Relaxed structures from a DFT study of O on C's site at the C core of the basal 90° Shockley partial in SiC (P63mc)

They can include metastable forms and reference structures, such as a clean host or a free molecule. Learned potentials proposed many of the starting structures, and made any amorphous part.

The defect in the dipole's cell (C447OSi448, charge -2, net moment 2 μB), relaxed in r2SCAN:
896
Lattice="19.5304 -20.1947 -1.4829 17.7455 20.1947 1.5496 0 0 12.3107" pbc="T T T"
C 7.011 -2.959 -0.056
Si 5.313 -2.25 -0.054
C 19.094 -17.97 -0.005
Si 20.889 -17.344 0
C 15.688 -15.425 0.001
C 20.978 -15.449 0.013
Si 17.46 -14.803 0.008
Si 22.77 -14.824 0.021
C 17.499 -12.909 0.022
C 22.813 -12.918 0.035
Si 15.735 -12.278 0.02
Si 21.041 -12.286 0.03
C 10.43 -10.409 0.021
C 15.738 -10.398 0.031
C 21.054 -10.391 0.041
Si 13.965 -9.779 0.03
Si 19.274 -9.761 0.039
Si 24.621 -9.746 0.05
C 8.652 -7.937 0.008
C 13.947 -7.902 0.04
Si 10.421 -7.333 0.024
Si 15.703 -7.262 0.048
C 10.412 -5.475 0.036
C 31.814 -5.321 0.036
Si 6.941 -4.828 -0.019
Si 28.183 -4.567 0.04
C 33.737 -2.815 0.013
C 28.174 -2.596 0.014
Si 31.968 -2.148 0
Si 26.387 -12.315 0.052
C 26.4 -10.397 0.053
C 19.256 -7.866 0.051
C 24.619 -7.831 0.059
C 29.974 -7.828 0.052
Si 21.028 -7.231 0.056
Si 26.403 -7.174 0.061
C 15.656 -5.383 0.064
C 20.976 -5.341 0.07
C 26.388 -5.255 0.071
Si 12.147 -4.807 0.062
Si 17.401 -4.73 0.068
Si 22.745 -4.691 0.077
C 12.09 -2.931 0.097
C 17.289 -2.84 0.084
C 22.628 -2.799 0.098
Si 10.333 -2.368 0.141
Si 15.489 -2.222 0.083
Si 20.803 -2.186 0.09
Si 26.222 -2.064 0.107
C 15.252 -0.341 0.104
C 20.58 -0.304 0.102
Si 13.375 0.239 0.1
Si 18.779 0.32 0.09
Si 24.042 0.366 0.148
C 25.818 -0.221 0.23
C 9.789 -0.566 0.465
C 8.246 -0.556 1.184
C 29.639 -0.191 1.378
Si 18.237 -17.334 1.534
C 18.325 -15.441 1.546
Si 14.83 -14.778 1.542
Si 7.77 -7.337 1.543
C 7.782 -5.483 1.531
C 4.427 -2.877 1.49
C 31.002 -2.761 1.548
Si 7.878 -2.383 1.479
Si 2.702 -2.214 1.49
Si 34.665 -2.187 1.549
Si 29.211 -2.039 1.524
C 2.887 -0.317 1.471
C 34.873 -0.294 1.523
Si 4.698 0.298 1.454
Si 36.668 0.331 1.537
Si 31.412 0.383 1.471
C 4.907 2.192 1.483
C 31.586 2.275 1.521
Si 6.746 2.784 1.496
Si 33.355 2.88 1.535
Si 28.164 3.015 1.536
C 6.805 4.688 1.52
C 28.178 4.87 1.55
C 12.205 9.77 1.547
Si 10.429 10.434 1.542
Si 15.776 10.401 1.548
C 15.8 12.304 1.534
C 21.104 12.288 1.542
Si 17.585 12.929 1.535
Si 22.877 12.898 1.545
Si 12.243 12.972 1.531
C 17.643 14.821 1.521
C 22.914 14.773 1.529
Si 14.099 15.483 1.516
Si 19.434 15.452 1.521
C 19.544 17.348 1.503
Si 17.802 17.994 1.499
C 23.648 -15.465 1.559
Si 20.105 -14.812 1.553
C 14.856 -12.894 1.556
C 20.15 -12.912 1.566
C 25.486 -12.942 1.587
Si 13.09 -12.271 1.555
Si 18.382 -12.284 1.564
Si 23.711 -12.293 1.578
C 13.088 -10.404 1.565
C 18.39 -10.396 1.575
C 23.727 -10.388 1.586
Si 11.314 -9.798 1.56
Si 16.616 -9.767 1.573
Si 21.944 -9.754 1.583
Si 27.293 -9.747 1.594
C 11.303 -7.934 1.564
C 16.595 -7.88 1.585
C 21.933 -7.852 1.594
C 27.299 -7.819 1.598
Si 13.059 -7.295 1.579
Si 18.358 -7.245 1.59
Si 23.711 -7.208 1.599
Si 29.081 -7.168 1.59
C 13.028 -5.426 1.595
C 18.306 -5.359 1.604
C 23.671 -5.311 1.612
C 29.095 -5.235 1.58
Si 9.547 -4.903 1.59
Si 14.762 -4.754 1.603
Si 20.063 -4.714 1.611
Si 30.926 -4.659 1.572
Si 25.451 -4.64 1.617
C 9.557 -3.078 1.639
C 14.665 -2.864 1.624
C 19.946 -2.823 1.626
C 25.354 -2.746 1.644
Si 12.877 -2.262 1.64
Si 18.139 -2.203 1.62
Si 23.493 -2.151 1.64
C 17.934 -0.318 1.625
Si 16.119 0.301 1.621
Si 21.421 0.338 1.644
C 10.498 2.089 1.617
C 15.937 2.196 1.607
C 21.249 2.231 1.618
C 26.428 2.39 1.62
Si 12.297 2.755 1.606
Si 17.699 2.833 1.606
Si 22.989 2.876 1.621
C 12.232 4.663 1.582
C 17.613 4.724 1.59
C 22.921 4.764 1.597
Si 8.618 5.28 1.559
Si 14.015 5.32 1.583
Si 19.379 5.364 1.59
Si 24.666 5.432 1.589
Si 29.946 5.449 1.551
C 8.634 7.215 1.551
C 13.99 7.231 1.568
C 19.339 7.258 1.575
C 24.644 7.306 1.575
C 29.954 7.322 1.564
Si 12.201 7.853 1.559
Si 17.557 7.875 1.569
Si 22.872 7.899 1.574
Si 28.18 7.925 1.565
C 17.551 9.768 1.555
C 22.86 9.774 1.562
Si 21.092 10.401 1.557
Si 26.4 10.392 1.565
C 12.573 -0.385 1.698
C 23.209 -0.277 1.676
Si 10.698 0.193 1.835
Si 26.633 0.533 1.807
Si 7.489 0.206 2.823
C 5.604 -0.355 2.939
Si 28.815 0.542 2.886
C 7.01 -2.974 3.029
Si 5.332 -2.248 3.017
C 32.242 -0.264 3.021
Si 2.048 0.322 3.011
C 7.678 2.109 3.005
C 2.225 2.216 3.021
Si 4.04 2.831 3.024
C 16.891 17.359 3.041
C 19.094 -17.97 3.072
Si 20.891 -17.345 3.076
C 15.687 -15.424 3.079
C 20.977 -15.449 3.09
Si 17.459 -14.803 3.086
Si 22.77 -14.825 3.097
C 17.499 -12.909 3.1
C 22.812 -12.919 3.112
Si 15.735 -12.278 3.098
Si 21.04 -12.286 3.108
Si 26.389 -12.315 3.129
C 10.431 -10.409 3.099
C 15.738 -10.399 3.109
C 21.054 -10.391 3.119
C 26.401 -10.396 3.131
Si 13.965 -9.78 3.106
Si 19.274 -9.761 3.117
Si 24.622 -9.747 3.127
C 8.651 -7.944 3.087
C 13.947 -7.903 3.115
C 19.256 -7.866 3.128
C 24.62 -7.83 3.136
C 29.974 -7.827 3.13
Si 10.425 -7.35 3.107
Si 15.703 -7.262 3.123
Si 21.028 -7.231 3.134
Si 26.403 -7.174 3.139
C 10.421 -5.506 3.122
C 15.657 -5.381 3.137
C 20.977 -5.341 3.147
C 26.388 -5.255 3.148
C 31.814 -5.321 3.114
Si 6.939 -4.842 3.063
Si 12.15 -4.819 3.138
Si 17.404 -4.73 3.143
Si 28.183 -4.567 3.118
C 33.736 -2.815 3.092
C 28.173 -2.596 3.092
Si 31.967 -2.148 3.078
Si 34.03 0.347 3.057
C 13.257 2.168 3.148
C 18.606 2.215 3.15
C 34.201 2.239 3.073
C 29.007 2.399 3.059
Si 9.549 2.688 3.127
Si 15.025 2.814 3.144
Si 30.762 2.939 3.065
C 9.526 4.625 3.109
C 14.938 4.708 3.126
C 20.276 4.74 3.134
C 25.545 4.834 3.129
C 30.811 4.817 3.086
Si 5.924 5.335 3.059
Si 11.32 5.289 3.115
Si 16.71 5.35 3.126
Si 22.032 5.383 3.132
Si 27.301 5.466 3.096
C 11.31 7.215 3.101
C 16.672 7.25 3.111
C 21.997 7.272 3.116
C 27.296 7.331 3.102
Si 9.53 7.859 3.091
Si 14.884 7.867 3.104
Si 20.221 7.884 3.112
Si 25.522 7.917 3.111
C 9.537 9.785 3.082
C 14.882 9.767 3.09
C 20.209 9.769 3.098
C 25.514 9.78 3.105
Si 13.104 10.411 3.084
Si 18.439 10.402 3.092
Si 23.741 10.393 3.1
C 13.127 12.323 3.072
C 18.459 12.297 3.077
C 23.743 12.266 3.087
Si 14.92 12.94 3.071
Si 20.236 12.92 3.078
C 14.976 14.836 3.058
C 20.289 14.807 3.063
Si 22.071 15.426 3.064
Si 16.777 15.463 3.057
Si 22.745 -4.691 3.155
C 12.098 -2.94 3.17
C 17.297 -2.84 3.157
C 22.628 -2.799 3.175
Si 10.333 -2.399 3.2
Si 15.504 -2.222 3.157
Si 20.804 -2.186 3.166
Si 26.222 -2.064 3.185
C 15.296 -0.338 3.164
C 20.579 -0.303 3.178
Si 13.478 0.272 3.182
Si 18.78 0.32 3.164
Si 24.041 0.366 3.226
C 23.864 2.261 3.165
Si 20.358 2.851 3.152
Si 25.571 2.965 3.157
C 25.817 -0.221 3.308
C 9.931 -0.567 3.476
C 8.329 -0.549 4.245
Si 7.911 -2.374 4.547
C 2.919 -0.316 4.532
C 29.637 -0.19 4.456
Si 4.758 0.292 4.505
Si 31.411 0.383 4.549
C 4.932 2.186 4.548
Si 18.237 -17.334 4.61
C 23.651 -15.47 4.631
C 18.325 -15.441 4.623
Si 14.83 -14.778 4.62
Si 20.106 -14.812 4.629
C 14.857 -12.894 4.634
C 20.15 -12.913 4.644
Si 13.09 -12.272 4.633
Si 18.382 -12.284 4.641
C 13.089 -10.405 4.643
Si 11.315 -9.802 4.641
C 11.306 -7.94 4.648
Si 7.771 -7.338 4.622
C 7.787 -5.486 4.611
C 4.437 -2.871 4.564
C 31.002 -2.761 4.626
Si 2.713 -2.211 4.562
Si 34.667 -2.187 4.627
Si 29.211 -2.039 4.602
C 34.875 -0.293 4.6
Si 36.672 0.332 4.614
C 31.585 2.275 4.599
Si 6.783 2.753 4.558
Si 33.354 2.88 4.613
Si 28.163 3.015 4.614
C 6.818 4.671 4.591
C 28.177 4.87 4.628
Si 8.627 5.276 4.637
Si 29.946 5.449 4.628
C 8.635 7.214 4.63
C 13.994 7.237 4.646
C 29.954 7.321 4.642
Si 12.204 7.858 4.639
Si 17.56 7.877 4.648
Si 28.18 7.925 4.642
C 12.207 9.773 4.626
C 17.552 9.769 4.634
C 22.859 9.771 4.641
Si 10.43 10.436 4.62
Si 15.777 10.403 4.628
Si 21.091 10.399 4.635
Si 26.399 10.388 4.644
C 15.801 12.305 4.613
C 21.103 12.286 4.62
Si 17.586 12.929 4.613
Si 22.875 12.894 4.623
Si 12.243 12.972 4.61
C 17.645 14.821 4.599
C 22.912 14.767 4.608
Si 14.099 15.483 4.594
Si 19.435 15.452 4.599
C 19.548 17.347 4.581
Si 17.805 17.994 4.577
C 17.989 19.89 4.56
C 25.486 -12.945 4.66
Si 23.712 -12.295 4.653
C 18.391 -10.396 4.652
C 23.727 -10.389 4.663
Si 16.616 -9.767 4.65
Si 21.945 -9.755 4.661
Si 27.293 -9.747 4.672
C 16.595 -7.88 4.661
C 21.932 -7.852 4.671
C 27.299 -7.819 4.675
Si 13.062 -7.3 4.656
Si 18.358 -7.245 4.667
Si 23.711 -7.208 4.677
Si 29.081 -7.168 4.668
C 13.035 -5.433 4.67
C 18.307 -5.36 4.68
C 23.671 -5.311 4.69
C 29.095 -5.235 4.658
Si 9.554 -4.91 4.663
Si 14.769 -4.758 4.678
Si 20.064 -4.715 4.688
Si 30.926 -4.659 4.65
Si 25.451 -4.641 4.695
C 9.575 -3.09 4.706
C 14.684 -2.869 4.695
C 19.948 -2.823 4.703
C 25.353 -2.746 4.722
Si 12.906 -2.265 4.704
Si 18.144 -2.204 4.697
Si 23.492 -2.151 4.718
C 12.692 -0.378 4.726
C 17.941 -0.319 4.703
Si 16.136 0.304 4.702
Si 21.418 0.337 4.722
C 10.541 2.088 4.684
C 15.945 2.199 4.689
C 21.247 2.231 4.697
C 26.427 2.39 4.698
Si 12.321 2.77 4.683
Si 17.704 2.835 4.687
Si 22.988 2.876 4.699
C 12.245 4.673 4.659
C 17.617 4.726 4.67
C 22.921 4.764 4.675
Si 14.025 5.328 4.661
Si 19.381 5.365 4.67
Si 24.666 5.432 4.667
C 19.341 7.259 4.654
C 24.644 7.306 4.653
Si 22.871 7.898 4.653
C 23.207 -0.277 4.754
Si 10.853 0.186 4.843
Si 26.632 0.532 4.885
C 5.616 -0.352 6.007
Si 7.574 0.189 5.969
Si 28.814 0.542 5.965
C 19.097 -17.97 6.146
Si 20.894 -17.347 6.149
Si 6.949 -4.822 6.138
C 7.032 -2.952 6.105
Si 5.346 -2.234 6.089
C 32.242 -0.264 6.098
Si 2.066 0.32 6.076
Si 34.03 0.347 6.133
C 7.702 2.101 6.086
C 2.232 2.214 6.091
C 29.007 2.399 6.137
Si 4.05 2.823 6.09
Si 30.762 2.939 6.143
Si 5.927 5.33 6.127
Si 14.92 12.94 6.15
C 14.977 14.836 6.136
C 20.292 14.808 6.141
Si 22.075 15.431 6.141
Si 16.778 15.463 6.135
C 16.892 17.36 6.118
C 20.979 -15.451 6.165
C 15.687 -15.424 6.157
Si 17.459 -14.803 6.164
Si 22.773 -14.828 6.171
C 17.499 -12.909 6.177
C 22.813 -12.921 6.188
Si 15.736 -12.278 6.175
Si 21.041 -12.287 6.185
Si 26.388 -12.316 6.203
C 10.43 -10.409 6.179
C 15.739 -10.399 6.186
C 21.054 -10.392 6.196
C 26.4 -10.397 6.207
Si 13.966 -9.781 6.184
Si 19.275 -9.762 6.194
Si 24.621 -9.747 6.205
C 8.652 -7.938 6.167
C 13.949 -7.905 6.194
C 19.256 -7.866 6.205
C 24.619 -7.831 6.214
C 29.974 -7.828 6.208
Si 10.426 -7.344 6.189
Si 15.704 -7.263 6.201
Si 21.028 -7.231 6.212
Si 26.403 -7.174 6.216
C 10.424 -5.495 6.204
C 15.661 -5.383 6.214
C 20.976 -5.341 6.225
C 26.388 -5.255 6.226
C 31.814 -5.321 6.192
Si 12.162 -4.822 6.21
Si 17.407 -4.732 6.221
Si 22.745 -4.691 6.233
Si 28.183 -4.567 6.195
C 12.125 -2.956 6.233
C 17.304 -2.842 6.235
C 33.736 -2.815 6.169
C 28.173 -2.596 6.17
Si 10.368 -2.369 6.231
Si 15.514 -2.226 6.235
Si 20.803 -2.186 6.246
Si 31.967 -2.148 6.156
C 15.312 -0.341 6.248
Si 18.778 0.319 6.247
C 13.258 2.163 6.234
C 18.605 2.214 6.232
C 34.201 2.239 6.151
C 23.863 2.261 6.243
Si 9.562 2.657 6.195
Si 15.027 2.812 6.228
Si 20.357 2.85 6.232
Si 25.57 2.965 6.235
C 9.534 4.61 6.186
C 14.939 4.706 6.205
C 20.276 4.739 6.213
C 25.545 4.834 6.207
C 30.811 4.817 6.164
Si 11.322 5.285 6.192
Si 16.711 5.349 6.206
Si 22.032 5.383 6.211
Si 27.301 5.466 6.174
C 11.31 7.213 6.178
C 16.672 7.249 6.189
C 21.997 7.272 6.195
C 27.296 7.331 6.181
Si 9.531 7.86 6.167
Si 14.885 7.867 6.184
Si 20.221 7.884 6.191
Si 25.522 7.917 6.19
C 9.538 9.785 6.159
C 14.883 9.767 6.169
C 20.21 9.769 6.177
C 25.514 9.78 6.185
Si 13.105 10.411 6.163
Si 18.44 10.402 6.171
Si 23.741 10.393 6.179
C 13.127 12.323 6.151
C 18.46 12.298 6.155
C 23.744 12.266 6.166
Si 20.238 12.921 6.156
C 22.627 -2.799 6.253
Si 26.221 -2.063 6.263
C 10.213 -0.564 6.348
C 20.578 -0.304 6.258
Si 13.504 0.267 6.263
Si 24.039 0.366 6.303
C 25.815 -0.221 6.385
C 29.638 -0.19 7.534
C 4.443 -2.865 7.641
Si 2.715 -2.21 7.638
C 7.979 -0.515 7.576
C 2.917 -0.316 7.608
Si 4.755 0.287 7.579
Si 31.411 0.383 7.626
C 4.928 2.183 7.621
Si 6.769 2.761 7.623
C 17.999 19.89 7.631
Si 18.239 -17.335 7.686
C 23.651 -15.47 7.708
C 18.326 -15.442 7.701
Si 14.83 -14.778 7.698
Si 20.107 -14.814 7.706
C 14.857 -12.894 7.712
C 20.151 -12.914 7.721
C 25.486 -12.944 7.737
Si 13.09 -12.271 7.711
Si 18.383 -12.285 7.719
Si 23.712 -12.295 7.73
C 13.089 -10.404 7.721
C 18.391 -10.396 7.73
C 23.727 -10.389 7.74
Si 11.314 -9.798 7.72
Si 16.616 -9.768 7.728
Si 21.944 -9.755 7.738
Si 27.293 -9.748 7.749
C 11.307 -7.935 7.728
C 16.595 -7.88 7.74
C 21.932 -7.852 7.749
Si 7.775 -7.322 7.701
Si 13.064 -7.301 7.734
Si 18.358 -7.245 7.746
Si 29.081 -7.169 7.745
C 7.79 -5.46 7.693
C 13.04 -5.435 7.747
C 29.095 -5.236 7.736
Si 9.555 -4.872 7.733
Si 30.926 -4.659 7.728
C 31.002 -2.761 7.704
Si 7.875 -2.328 7.66
Si 34.667 -2.187 7.703
Si 29.211 -2.039 7.679
C 34.877 -0.293 7.675
Si 36.675 0.331 7.685
C 31.585 2.275 7.677
Si 33.355 2.88 7.69
Si 28.163 3.015 7.691
C 6.813 4.676 7.66
C 12.236 4.657 7.738
C 17.614 4.723 7.749
C 28.177 4.871 7.705
Si 8.622 5.278 7.703
Si 14.018 5.318 7.74
Si 19.379 5.363 7.749
Si 24.666 5.432 7.745
Si 29.946 5.449 7.706
C 8.634 7.215 7.703
C 13.99 7.23 7.723
C 19.34 7.258 7.732
C 24.644 7.306 7.732
C 29.954 7.322 7.72
Si 12.202 7.853 7.717
Si 17.558 7.875 7.728
Si 22.872 7.899 7.732
Si 28.18 7.925 7.721
C 12.206 9.77 7.704
C 17.551 9.768 7.713
C 22.86 9.773 7.72
Si 10.43 10.435 7.698
Si 15.776 10.401 7.707
Si 21.093 10.402 7.714
Si 26.4 10.391 7.723
C 15.801 12.304 7.692
C 21.106 12.289 7.698
Si 17.586 12.93 7.691
Si 22.879 12.901 7.7
Si 12.243 12.972 7.688
C 17.646 14.822 7.677
C 22.919 14.778 7.685
Si 14.099 15.483 7.671
Si 19.438 15.454 7.676
C 19.553 17.349 7.655
Si 17.809 17.995 7.652
C 27.299 -7.82 7.753
Si 23.711 -7.208 7.754
C 18.306 -5.36 7.76
C 23.671 -5.311 7.768
Si 14.773 -4.76 7.756
Si 20.064 -4.715 7.767
Si 25.45 -4.641 7.773
C 9.575 -3.023 7.765
C 14.694 -2.873 7.772
C 19.947 -2.824 7.783
C 25.353 -2.746 7.8
Si 12.921 -2.273 7.767
Si 18.142 -2.205 7.78
Si 23.492 -2.151 7.796
C 12.7 -0.388 7.814
C 17.937 -0.32 7.788
C 23.207 -0.278 7.832
Si 10.881 0.157 7.802
Si 16.126 0.298 7.797
Si 21.418 0.337 7.801
C 10.521 2.043 7.788
C 15.938 2.194 7.774
C 21.248 2.231 7.775
C 26.427 2.39 7.775
Si 12.314 2.75 7.774
Si 17.7 2.832 7.769
Si 22.988 2.876 7.777
C 22.921 4.764 7.753
Si 26.633 0.533 7.961
Si 28.815 0.542 9.042
Si 7.37 0.241 9.111
C 19.096 -17.971 9.225
Si 20.893 -17.347 9.228
C 20.98 -15.451 9.243
C 15.688 -15.425 9.235
Si 17.46 -14.803 9.241
Si 22.772 -14.827 9.25
C 8.654 -7.932 9.242
Si 6.946 -4.809 9.228
C 7.019 -2.939 9.211
C 33.737 -2.815 9.246
C 28.173 -2.596 9.248
Si 5.323 -2.235 9.184
Si 31.968 -2.148 9.233
C 5.523 -0.343 9.155
C 32.244 -0.264 9.175
Si 2.054 0.32 9.151
Si 34.033 0.346 9.21
C 7.631 2.134 9.174
C 2.229 2.213 9.168
C 34.203 2.239 9.228
C 29.007 2.399 9.214
Si 4.045 2.824 9.166
Si 30.762 2.94 9.22
C 30.811 4.818 9.242
Si 5.925 5.332 9.202
Si 9.529 7.856 9.244
C 9.537 9.782 9.236
C 14.881 9.762 9.248
Si 13.104 10.409 9.241
Si 18.44 10.403 9.249
C 13.127 12.322 9.228
C 18.462 12.299 9.233
C 23.748 12.275 9.243
Si 14.92 12.94 9.227
Si 20.24 12.924 9.234
C 14.977 14.836 9.213
C 20.295 14.812 9.218
Si 22.079 15.437 9.218
Si 16.778 15.463 9.212
C 16.893 17.36 9.193
C 17.499 -12.909 9.255
C 22.814 -12.92 9.266
Si 15.736 -12.278 9.253
Si 21.041 -12.287 9.263
Si 26.387 -12.317 9.282
C 10.43 -10.408 9.256
C 15.738 -10.399 9.265
C 21.054 -10.392 9.274
C 26.4 -10.398 9.285
Si 13.965 -9.779 9.263
Si 19.275 -9.762 9.272
Si 24.621 -9.747 9.282
C 13.948 -7.903 9.275
C 19.256 -7.866 9.284
C 24.619 -7.831 9.291
C 29.974 -7.829 9.285
Si 10.424 -7.331 9.263
Si 15.704 -7.263 9.28
Si 21.027 -7.231 9.29
Si 26.403 -7.175 9.294
C 10.422 -5.473 9.275
C 15.659 -5.384 9.296
C 20.976 -5.341 9.303
C 26.388 -5.256 9.304
C 31.814 -5.321 9.269
Si 12.168 -4.824 9.285
Si 17.404 -4.731 9.302
Si 22.745 -4.691 9.311
Si 28.183 -4.567 9.273
C 12.137 -2.955 9.303
C 17.297 -2.842 9.317
C 22.627 -2.8 9.332
Si 10.408 -2.417 9.28
Si 15.501 -2.227 9.324
Si 20.802 -2.186 9.325
Si 26.222 -2.063 9.341
O 10.366 -0.662 9.269
C 15.286 -0.346 9.339
C 20.577 -0.304 9.338
Si 18.776 0.318 9.329
C 13.236 2.139 9.321
C 18.605 2.212 9.31
C 23.864 2.261 9.32
Si 9.494 2.678 9.258
Si 15.008 2.797 9.312
Si 20.357 2.85 9.31
Si 25.571 2.965 9.312
C 9.513 4.615 9.251
C 14.928 4.694 9.284
C 20.275 4.739 9.291
C 25.545 4.834 9.285
Si 11.308 5.271 9.27
Si 16.703 5.343 9.285
Si 22.032 5.383 9.289
Si 27.301 5.466 9.252
C 11.307 7.204 9.256
C 16.668 7.244 9.268
C 21.997 7.272 9.273
C 27.295 7.331 9.259
Si 14.879 7.859 9.263
Si 20.221 7.885 9.269
Si 25.522 7.919 9.268
C 20.21 9.77 9.255
C 25.514 9.783 9.263
Si 23.743 10.399 9.256
Si 13.438 0.236 9.391
Si 24.041 0.366 9.381
C 25.817 -0.221 9.463
C 8.142 -0.402 10.639
C 29.639 -0.191 10.611
C 4.423 -2.871 10.723
Si 7.89 -2.283 10.73
Si 2.698 -2.212 10.721
C 2.873 -0.316 10.7
Si 4.677 0.3 10.682
Si 31.413 0.383 10.704
C 4.904 2.191 10.713
Si 6.743 2.783 10.72
C 6.803 4.688 10.749
Si 14.099 15.483 10.749
C 19.55 17.349 10.731
Si 17.806 17.994 10.728
C 17.993 19.89 10.707
Si 18.239 -17.335 10.765
C 23.647 -15.465 10.791
C 18.326 -15.442 10.778
Si 14.83 -14.778 10.775
Si 20.107 -14.813 10.784
C 14.856 -12.893 10.789
C 20.151 -12.913 10.799
C 25.485 -12.94 10.818
Si 13.09 -12.271 10.789
Si 18.383 -12.285 10.796
Si 23.71 -12.293 10.809
C 13.088 -10.403 10.799
C 18.391 -10.396 10.808
C 23.726 -10.388 10.818
Si 11.313 -9.796 10.795
Si 16.616 -9.767 10.806
Si 21.944 -9.754 10.816
Si 27.292 -9.748 10.827
C 11.304 -7.931 10.801
C 16.595 -7.879 10.819
C 21.932 -7.852 10.827
C 27.299 -7.82 10.831
Si 7.78 -7.321 10.777
Si 13.061 -7.295 10.814
Si 18.358 -7.245 10.824
Si 23.711 -7.208 10.832
Si 29.081 -7.169 10.823
C 7.801 -5.457 10.767
C 13.031 -5.426 10.832
C 18.305 -5.36 10.839
C 23.671 -5.311 10.845
C 29.095 -5.236 10.813
Si 9.559 -4.847 10.808
Si 14.767 -4.758 10.838
Si 20.062 -4.714 10.845
Si 30.926 -4.659 10.805
C 9.593 -2.964 10.828
C 31.003 -2.761 10.781
Si 34.667 -2.187 10.781
Si 29.212 -2.039 10.757
C 34.876 -0.294 10.753
Si 36.673 0.331 10.765
C 10.371 2.006 10.816
C 15.936 2.191 10.85
C 31.586 2.275 10.754
Si 12.244 2.674 10.838
Si 17.697 2.83 10.845
Si 33.355 2.879 10.767
Si 28.164 3.016 10.769
C 12.202 4.615 10.814
C 17.612 4.721 10.826
C 22.922 4.764 10.83
C 28.178 4.871 10.783
Si 8.616 5.276 10.785
Si 13.997 5.295 10.817
Si 19.377 5.363 10.825
Si 24.666 5.432 10.822
Si 29.946 5.45 10.784
C 8.633 7.212 10.782
C 13.981 7.216 10.801
C 19.338 7.258 10.809
C 24.644 7.307 10.809
C 29.953 7.323 10.797
Si 12.198 7.849 10.793
Si 17.556 7.874 10.804
Si 22.872 7.901 10.809
Si 28.179 7.926 10.798
C 12.205 9.768 10.781
C 17.551 9.767 10.789
C 22.861 9.776 10.797
Si 10.429 10.433 10.775
Si 15.776 10.401 10.783
Si 21.094 10.403 10.791
Si 26.401 10.395 10.8
C 15.801 12.304 10.768
C 21.107 12.291 10.776
Si 17.586 12.93 10.768
Si 22.88 12.905 10.778
Si 12.242 12.971 10.765
C 17.645 14.822 10.754
C 22.919 14.782 10.765
Si 19.436 15.454 10.752
Si 25.451 -4.641 10.85
C 14.671 -2.88 10.857
C 19.945 -2.823 10.861
C 25.354 -2.746 10.877
Si 12.886 -2.255 10.87
Si 18.137 -2.204 10.858
Si 23.493 -2.151 10.874
C 12.579 -0.437 10.905
C 17.929 -0.32 10.868
C 23.209 -0.278 10.91
Si 16.111 0.295 10.875
Si 21.42 0.337 10.878
C 21.249 2.231 10.852
C 26.428 2.39 10.853
Si 22.989 2.876 10.854
Si 10.017 0.114 10.959
Si 26.634 0.533 11.038
Si 7.3 0.233 12.144
Si 28.816 0.542 12.119
C 5.498 -0.352 12.216
Si 2.038 0.321 12.244
C 32.244 -0.264 12.253
Si 34.032 0.346 12.288
C 7.611 2.123 12.271
C 2.222 2.214 12.253
C 34.203 2.238 12.306
C 29.007 2.399 12.292
Si 4.035 2.832 12.256
Si 30.762 2.94 12.298
C 9.51 4.609 12.339
C 30.812 4.818 12.319
Si 5.921 5.339 12.289
Si 11.307 5.27 12.346
Si 27.301 5.466 12.329
C 11.305 7.203 12.333
C 16.667 7.244 12.344
C 21.997 7.272 12.349
C 27.295 7.331 12.336
Si 9.528 7.857 12.322
Si 14.879 7.859 12.336
Si 20.221 7.884 12.345
Si 25.522 7.919 12.344
C 9.537 9.783 12.314
C 14.88 9.762 12.322
C 20.21 9.77 12.331
C 25.515 9.783 12.338
Si 13.104 10.409 12.317
Si 18.44 10.402 12.325
Si 23.744 10.4 12.333
C 13.127 12.322 12.305
C 18.46 12.298 12.31
C 23.751 12.278 12.32
Si 14.92 12.94 12.304
Si 20.237 12.922 12.311
C 14.976 14.836 12.29
C 20.289 14.809 12.296
Si 22.07 15.431 12.297
Si 16.778 15.463 12.289
C 16.893 17.36 12.272
C 13.218 2.141 12.384
C 18.607 2.213 12.385
C 23.864 2.261 12.398
Si 9.488 2.667 12.363
Si 14.999 2.794 12.377
Si 20.358 2.851 12.386
Si 25.571 2.965 12.39
C 14.924 4.693 12.359
C 20.276 4.739 12.367
C 25.545 4.834 12.362
Si 16.701 5.342 12.358
Si 22.032 5.383 12.365
C 17.983 19.89 13.793
